{"compound": "barium manganese fluoride (BaMnF4)", "space_group": "Cmc21", "method": "optB88-vdW", "net magnetic moment [μB per atom]": 0.83}
{"compound": "ScCd", "space_group": "Pm-3m", "system": "at the lattice parameters of ScRu", "method": "PBE", "density of states within about 0.2 eV of the Fermi level [states/eV per atom]": 1.221, "mean Fermi velocity [10⁵ m/s]": 2.912}
{"compound": "B2 MgSc", "space_group": "Pm-3m", "system": "uniaxial strain ε = -1.6% along [110]", "method": "PBE", "density of states within about 0.2 eV of the Fermi level [states/eV per atom]": 1.241, "mean Fermi velocity [10⁵ m/s]": 3.105, "energy relative to the unstrained cell [meV/atom]": 1.228, "uniaxial stress, positive in tension [GPa]": -1.055}
{"compound": "GeSi2C3", "space_group": "P63mc", "method": "PBEsol", "elastic constant C33 [GPa]": 521.1, "elastic constant C44 [GPa]": 147.2, "Poisson's ratio (Hill average)": 0.175, "Vickers hardness (empirical estimate) [GPa]": 26.28, "longitudinal speed of sound in a polycrystal [km/s]": 10.25, "transverse speed of sound in a polycrystal [km/s]": 6.434}